Calculated properties

Within r2SCAN, wurtzite GaN co-doped with Zn (16.7% of cation sites) and Si (16.7% of cation sites) ((0001)-oriented film at +2% biaxial strain, single Ga<sub>32</sub>Zn<sub>8</sub>Si<sub>8</sub>N<sub>48</sub> special quasirandom structure, lowest unconstrained polarization-switching path found for 48 formula units) (remark: not checked against measurements) is found to have an energy barrier to polarisation reversal, ΔE<sub>b</sub> of 94.2 meV per formula unit.

An O atom (bonded to 2 In and 2 Ga; 2.85 Å from the defect) at interstitial H (charge -1; as H on metal; nearest metals Ga at 1.7 Å, Ga at 1.9 Å, In at 3.3 Å, Ga at 3.4 Å and Ga at 3.4 Å) in amorphous In-Ga oxide (In:Ga = 1:2) was studied in r2SCAN (remark: such values missed their lab check; a learned potential made the glass; usually not the lowest form at this charge), where its ¹⁷O C_Q equals -3.12 MHz and its electric-field-gradient (EFG) asymmetry η equals 0.46.

S hopping between interstitial positions in tetragonal GeO<sub>2</sub> (path: the lowest for long-range travel along one line, charge +2) was studied in PBEsol (remark: a rival form or path lies close; not checked against measurements), where its migration volume (positive if pressure raises the barrier) equals 1.5 Å³, its slope of migration energy vs. tensile biaxial strain in the (001) plane equals -194 meV/%, its minimum strain derivative of the migration barrier over orientations, uniaxial stress along [100] (tensile strain positive) equals -68 meV/% and its maximum strain derivative of the migration barrier over orientations, uniaxial stress along [100] (tensile strain positive) equals -28 meV/%.

Within HSE06, a vacancy of Ga next to interstitial H in zinc-blende GaP (space group F-43m) (charge -1, spin 1/2, about Cs symmetry, nucleus: P with 3 Ga at 2.35 to 2.36 Å, with the most spin) (remark: the isotropic part lacks core polarization) is found to have an isotropic ³¹P hyperfine coupling constant of 393 MHz and an axial hyperfine parameter b of phosphorus-31 (with A∥ = a + 2b) of 208 MHz.

Within DD-r2SCAN, a N-for-O substitution adjacent to an Y-for-Zr substitution (NO–YZr) in ZrSiO<sub>4</sub> (space group I4<sub>1</sub>/amd, no. 141) (lowest-energy structure taken separately for each charge) (remark: the pair may not be bound; not checked against measurements) is found to have a ΔV<sub>rel</sub> (q = -1, E<sub>F</sub> = E<sub>V</sub>) of 11.0 Å³ and an Ω<sub>rel</sub> for q = -1 with E<sub>F</sub> at the conduction-band minimum of 6.7 Å³.

Within r2SCAN+rVV10 on r2SCAN geometries, the recoil ejection of AlCl3 from the surface of rearranged form of amorphous Al2O3 with OH, then modified (added HCl: 5.4 per nm²) (kick along the outward normal to the group AlCl3 as a whole, which has 1 Al-O bond to the surface and whose Al lies 1.57 Å below the highest atom, 1.11 nm² cell at 0 K) (remark: not checked against measurements; a learned potential made the glass) is found to have a rigid separation energy of neutral AlCl<sub>3</sub> from the surface (no atoms relaxed) of 4.88 eV.

a single Mn adatom on uncoated TaC(100) (adsorbed without reacting with the surface) was studied in RPBE (remark: the same calculation in r2SCAN+rVV10 missed its lab check), where its adatom adsorption energy vs. free atom, sign chosen so that positive means bound equals 1.69 eV.

An In atom (neighbours O at 1.99, 2.01, 2.08 and 2.13 Å; nearest metal Ga at 3.14 Å; 2.59 Å from the defect) at interstitial H (charge +1; as a hydroxyl; nearest metals Ga at 2.5 Å, In at 2.6 Å, In at 2.9 Å, In at 3.0 Å and In at 3.1 Å) in amorphous In-Ga mixed oxide with a molar In-to-Ga ratio of 3:1 was studied in r2SCAN (remark: not checked against measurements; a learned potential made the glass; without the cell's charged background, about 0.2 eV higher per unit of positive charge; with the core hole its sign may differ), where its In 1s binding energy shift without final-state effects, relative to the In average in the defect-free film equals 0.71 eV and its In 1s BE shift (initial state only, same atom, defective minus pristine) equals 0.46 eV.

thermal ALD of HfSi on Si-terminated HfSi(210) (axes b < c < a) from HfF4, then SiH4, then H2 (doses: 10 Pa for 2 s then 100 Pa for 10 s then 100 Pa for 10 s, with 5 s purges) was studied in a mean-field microkinetic model on r2SCAN+rVV10//rev-vdW-DF2 (worse than guessing on published processes) (remark: this model missed its lab check; some by-products' volatility is assumed; no growth of HfSi; that may be false, as this functional puts deposition too far uphill), where its net growth per cycle (GPC) of Hf at 400 °C equals 0.00 atoms/nm² and its net growth per cycle (GPC) of Si at 400 °C equals 0.00 atoms/nm².

Within PW6B95-D3(BJ)//ωB97X-D3(BJ), the gas-phase silylation Cu(iPr-amd) + SiH2Cl2 → Cu(SiHCl2) + HiPr-amd (HiPr-amd: N,N'-diisopropylacetamidine, iPr-amd: N,N'-diisopropylacetamidinate) (remark: not checked against measurements; the saddle lies below the separated products) is found to have an enthalpy of the singlet transition state relative to the separated reactants at 298 K of -31.9 kJ mol⁻¹.

A Mg-for-Ga substitution adjacent to a S-for-As substitution (MgGa–SAs) in zinc-blende GaAs (charge 0, atom: Mg with 1 S at 2.49 Å and 3 As at 2.55 Å, part of the defect) was studied in PBEsol ΔSCF on r2SCAN geometries (remark: such values missed their lab check, which had only other elements; one k-point can split like atoms by about 0.3 eV; the frozen core may make Mg's shifts 10 to 20% too large), where its ΔE<sub>B</sub>(Mg 2p) relative to Mg_Ga (q = -1) equals 0.72 eV.

An O atom (neighbours Zn at 1.97 Å (which has 4 O), Zn at 1.99 Å (4 O), Zn at 2.09 Å (4 O), In at 2.16 Å (5 O)) in amorphous In-Zn mixed oxide with a molar In-to-Zn ratio of 1:2 (defect-free, melt-quenched sample 4, broadened by 1 eV, energy scale aligned to the experimental peak of ZnO) was studied in r2SCAN with half a core hole (remark: not checked against measurements; a learned potential made the glass), where its O K-edge absorption cross section at the 1st of 2 peaks equals 0.94 Mb and its O K-edge absorption cross section at the 2nd of 2 peaks equals 1.11 Mb.